r²SCAN run on ScPd6Pt (space group P4/mmm) finished: interband contribution to ε2 at 0.5 eV = 91, interband contribution to ε2 at 0.75 eV = 59, interband contribution to ε2 at 1 eV = 40, interband contribution to ε2 at 1.25 eV = 31, interband contribution to ε2 at 1.5 eV = 26, interband contribution to ε2 at 2 eV = 21
r²SCAN run on PdPtAuBi (space group F-43m) finished: interband contribution to ε2 at 3 eV = 11, interband contribution to ε2 at 5 eV = 8.0
r²SCAN run on ScHfPTe (space group R3m) finished: interband contribution to ε2 at 0.5 eV = 75, interband contribution to ε2 at 0.75 eV = 38, interband contribution to ε2 at 1 eV = 27, interband contribution to ε2 at 1.25 eV = 21, interband contribution to ε2 at 1.5 eV = 17, interband contribution to ε2 at 2 eV = 11